First-principles data

Mo4Ag intermetallic (Fmmm) | optB88-vdW (remark: doubtful: it includes the strain energy of another functional's geometry) | formation enthalpy 0.19 eV per atom
ScYAlInO6 (R3) | SevenNet-0 (machine-learned potential) | formation enthalpy -2.82 eV per atom
ordered AlP0.6Sb0.4 (R3m) | PET-OMat-S (machine-learned potential) | formation enthalpy -0.36 eV per atom
ordered In0.5Al0.5As (P4/mmm) | PET-OMat-S (machine-learned potential) | formation enthalpy -0.05 eV per atom
GaCu2InO4 (C2/m) | LDA | formation enthalpy -1.39 eV per atom
ordered Mg0.5Zn0.5O (P-3m1) | PBEsol | formation enthalpy -2.10 eV per atom
hafnium tantalum carbide (HfTaC2) (R-3m) | TPSS (remark: doubtful: it includes the strain energy of another functional's geometry) | formation enthalpy -0.96 eV per atom
ordered In0.5Al1.5O3 (Cm) | SevenNet-0 (machine-learned potential) | formation enthalpy -2.63 eV per atom
TaWS2Se2 (P3m1) | LDA (remark: doubtful: it includes the strain energy of another functional's geometry) | formation enthalpy -0.94 eV per atom
La2BiAlO6 (P4/mmm) | r2SCAN (remark: doubtful: it includes the strain energy of another functional's geometry) | formation enthalpy -2.60 eV per atom
AgAuHgSiTe4 (I-4) | PET-OMAD-S (machine-learned potential) | formation enthalpy -0.02 eV per atom
ordered NaTa0.5Nb0.5O3 (P4/mmm) | PBE (remark: doubtful: it includes the strain energy of another functional's geometry) | formation enthalpy -2.59 eV per atom
L10 PtZn | PBE | formation enthalpy -0.55 eV per atom
PbCd3Se2Te2 (R3m) | PBE | formation enthalpy -0.39 eV per atom
Co2NiSi6 (Immm) | PBE | formation enthalpy -0.46 eV per atom
hafnium niobium oxide (Hf3NbO8) (P2/m) | revPBE (remark: doubtful: it includes the strain energy of another functional's geometry) | formation enthalpy -3.11 eV per atom